First-principles data

r2SCAN+rVV10 run on bare Pt(111), reaction Ru(dmbd)(CO)3 → C9H9O3Ru* + H* (dissociative adsorption; dmbd = 2,3-dimethylbutadiene), 1.07 nm² cell (remark: its electronic state is in doubt) finished: net charge of the reacting Pt atom from Bader analysis of the transition state = 0.04 e, net charge of the reacting C atom from Bader analysis of the transition state = -0.12 e, net charge of the reacting H atom from Bader analysis of the transition state = 0.09 e